## CoRhPt4Al6 in I4/mmm
DFT (r2SCAN) results
mass per unit volume: 11.06 g cm⁻³
avg. NN distance rNN: 2.548 Å
length of lattice vector a: 4.061 Å
lattice parameter c: 20.11 Å
mean Co-site bond distance (CN = 8): 2.528 Å

## RbKCd2Sb2 in P-3m1
DFT (r2SCAN) results
mass per unit volume: 4.559 g cm⁻³
avg. NN distance rNN: 3.144 Å
length of lattice vector a: 4.841 Å
lattice parameter c: 10.64 Å
mean Sb-site bond distance (CN = 3): 2.796 Å

## ordered Mg0.5Hg0.5Se in P-4m2
DFT (r2SCAN) results
mass per unit volume: 5.708 g cm⁻³
avg. NN distance rNN: 2.600 Å
average bond length from Mg to its 4 closest atoms: 2.573 Å
average bond length from Hg to its 4 closest atoms: 2.679 Å

## Bi2HgCdAs2 in Pm
DFT (r2SCAN) results
mass per unit volume: 8.910 g cm⁻³
avg. NN distance rNN: 2.865 Å
average bond length from Hg to its 6 closest atoms: 3.125 Å
average bond length from Cd to its 6 closest atoms: 3.084 Å

## YLi2SbTe2Se2 in P2/m
DFT (r2SCAN) results
mass per unit volume: 5.022 g cm⁻³
avg. NN distance rNN: 2.886 Å
length of lattice vector a: 7.225 Å
b lattice parameter: 4.217 Å
lattice parameter c: 7.310 Å
β angle of the conventional unit cell: 108.8 °

## Al3GaTe6 in P1
DFT (PBEsol) results
mass per unit volume: 4.892 g cm⁻³
avg. NN distance rNN: 2.596 Å
length of lattice vector a: 7.232 Å
b lattice parameter: 7.232 Å
lattice parameter c: 7.298 Å
average bond length from Al to its 4 closest atoms: 2.637 Å

## CuPd2Mg6 in P-3m1
DFT (r2SCAN) results
mass per unit volume: 4.477 g cm⁻³
avg. NN distance rNN: 2.677 Å
length of lattice vector a: 4.589 Å
lattice parameter c: 8.586 Å
mean Cu-site bond distance (CN = 8): 2.707 Å

## SnCSi in P3m1
DFT (r2SCAN) results
mass per unit volume: 4.982 g cm⁻³
avg. NN distance rNN: 2.117 Å
length of lattice vector a: 3.255 Å
lattice parameter c: 11.54 Å
mean C-site bond distance (CN = 4): 2.072 Å

## FeZnSe2 in P-4m2
rVV10 results
remark: not the ground state
mass per unit volume: 5.156 g cm⁻³
avg. NN distance rNN: 2.527 Å
length of lattice vector a: 4.047 Å
lattice parameter c: 5.491 Å
mean Zn-site bond distance (CN = 8): 2.694 Å

## MoNbB2 in Pmc21
DFT (r2SCAN) results
mass per unit volume: 8.052 g cm⁻³
avg. NN distance rNN: 2.106 Å
length of lattice vector a: 3.127 Å
b lattice parameter: 4.606 Å
lattice parameter c: 6.027 Å
mean Mo-site bond distance (CN = 7): 2.389 Å

## InPt3 in P63/mmc
DFT (r2SCAN) results
mass per unit volume: 17.88 g cm⁻³
avg. NN distance rNN: 2.815 Å
length of lattice vector a: 5.703 Å
lattice parameter c: 4.618 Å
shortest distance between platinum and a neighbouring atom: 2.803 Å
experiment: InPt3 (yixunite, Pm-3m): density = 18.33 g/cm³

## In4Sc3Y in I4/mmm
DFT (r2SCAN) results
mass per unit volume: 6.074 g cm⁻³
avg. NN distance rNN: 3.170 Å
length of lattice vector a: 6.590 Å
lattice parameter c: 8.599 Å
mean Y-site bond distance (CN = 12): 3.212 Å

## Au5ScSi in P4/mmm
DFT (r2SCAN) results
mass per unit volume: 13.89 g cm⁻³
avg. NN distance rNN: 2.685 Å
length of lattice vector a: 4.270 Å
lattice parameter c: 6.935 Å
mean radius of the first coordination shell around the gold site: 2.810 Å

## RhTi3 in Pm-3n
DFT (r2SCAN) results
mass per unit volume: 6.542 g cm⁻³
avg. NN distance rNN: 2.575 Å
length of lattice vector a: 5.002 Å
mean Rh-site bond distance (CN = 12): 2.796 Å

## BaSr2NbSn2O9 in P3m1
DFT (r2SCAN) results
mass per unit volume: 6.291 g cm⁻³
avg. NN distance rNN: 2.184 Å
length of lattice vector a: 5.807 Å
lattice parameter c: 7.113 Å
mean Nb-site bond distance (CN = 6): 2.023 Å

## ordered Sr0.5Ca1.5As in Immm
DFT (r2SCAN) results
mass per unit volume: 3.452 g cm⁻³
avg. NN distance rNN: 3.011 Å
nearest-neighbor distance averaged over Sr atoms: 3.190 Å
nearest-neighbor distance averaged over Ca atoms: 3.010 Å

## GaInMn6C2 in Fm-3m, uniaxial strain ∥ [001]: -1%
DFT (r2SCAN) results
mass per unit volume: 6.895 g cm⁻³
avg. NN distance rNN: 2.170 Å
shortest C–neighbor distance in the first coordination shell: 1.992 Å
distance from carbon to the furthest atom in its first coordination sphere: 2.016 Å
avg. transverse strain εT: 0.200 %

## Mg4Ba2Se5S in C2
hybrid DFT (HSE06) results
mass per unit volume: 4.283 g cm⁻³
avg. NN distance rNN: 2.705 Å
length of lattice vector a: 6.868 Å
b lattice parameter: 13.55 Å
lattice parameter c: 6.866 Å
β angle of the conventional unit cell: 104.3 °

## PbInTe in R-3m
r2SCAN+rVV10 results
mass per unit volume: 6.623 g cm⁻³
avg. NN distance rNN: 2.878 Å
length of lattice vector a: 4.516 Å
lattice parameter c: 38.30 Å
mean Pb-site bond distance (CN = 4): 2.886 Å

## Ag4RuTi3 in P4/mmm
DFT (r2SCAN) results
mass per unit volume: 8.633 g cm⁻³
avg. NN distance rNN: 2.748 Å
length of lattice vector a: 3.224 Å
lattice parameter c: 12.51 Å
mean Ag-site bond distance (CN = 14): 2.969 Å

## AlAgSc in Amm2
DFT (r2SCAN) results
mass per unit volume: 5.292 g cm⁻³
avg. NN distance rNN: 2.752 Å
average bond length from Al to its 3 closest atoms: 2.602 Å

## Ba2TiOS3 in Immm
DFT (r2SCAN) results
mass per unit volume: 4.561 g cm⁻³
avg. NN distance rNN: 2.517 Å
length of lattice vector a: 3.979 Å
b lattice parameter: 4.935 Å
lattice parameter c: 16.12 Å
mean Ti-site bond distance (CN = 2): 1.990 Å

## Zn3CdSeS2Te in Cm
hybrid DFT (HSE06) results
mass per unit volume: 4.958 g cm⁻³
avg. NN distance rNN: 2.461 Å
length of lattice vector a: 15.19 Å
b lattice parameter: 4.062 Å
lattice parameter c: 7.095 Å
β angle of the conventional unit cell: 117.6 °

## GaAlY2N4 in C2/m
DFT (r2SCAN) results
mass per unit volume: 5.871 g cm⁻³
avg. NN distance rNN: 2.213 Å
length of lattice vector a: 10.43 Å
b lattice parameter: 3.243 Å
lattice parameter c: 5.618 Å
β angle of the conventional unit cell: 100.4 °

## AgLaSi in I-4m2
DFT (r2SCAN) results
mass per unit volume: 6.373 g cm⁻³
avg. NN distance rNN: 2.735 Å
length of lattice vector a: 4.340 Å
lattice parameter c: 15.21 Å
mean Ag-site bond distance (CN = 3): 2.573 Å

## ordered Ga0.5Al0.5P in I-42d
DFT (r2SCAN) results
mass per unit volume: 3.226 g cm⁻³
avg. NN distance rNN: 2.366 Å
length of lattice vector a: 5.466 Å
lattice parameter c: 10.94 Å
average bond length from Ga to its 4 closest atoms: 2.366 Å

## Au2BaP2 in P21/m
DFT (PBEsol) results
remark: doubtful
mass per unit volume: 9.614 g cm⁻³

## Hf3SiC in Pm-3m
DFT (PBEsol) results
mass per unit volume: 11.41 g cm⁻³
avg. NN distance rNN: 2.369 Å
length of lattice vector a: 4.375 Å
mean Hf-site bond distance (CN = 2): 2.188 Å

## SnV2 in I4/mmm
DFT (r2SCAN) results
mass per unit volume: 7.791 g cm⁻³
avg. NN distance rNN: 2.639 Å
length of lattice vector a: 3.253 Å
lattice parameter c: 8.888 Å
mean Sn-site bond distance (CN = 14): 2.947 Å

## AuSrAs in P-6m2
DFT (r2SCAN) results
mass per unit volume: 8.015 g cm⁻³
avg. NN distance rNN: 2.836 Å
length of lattice vector a: 4.481 Å
lattice parameter c: 12.85 Å
mean As-site bond distance (CN = 3): 2.588 Å

## rutile TiO2 in P42/mnm
DFT (PBEsol) results
mass per unit volume: 4.281 g cm⁻³
avg. NN distance rNN: 1.942 Å
length of lattice vector a: 4.591 Å
lattice parameter c: 2.939 Å
mean Ti-site bond distance (CN = 6): 1.954 Å
experiment: density = 4.24 g/cm³ (rutile), a = 4.594, c = 2.958 Å (rutile, 298 K)

## Nb2Ga in P-62m
DFT (r2SCAN) results
mass per unit volume: 8.186 g cm⁻³
avg. NN distance rNN: 2.674 Å
length of lattice vector a: 7.184 Å
lattice parameter c: 3.479 Å
mean radius of the first coordination shell around the gallium site: 2.723 Å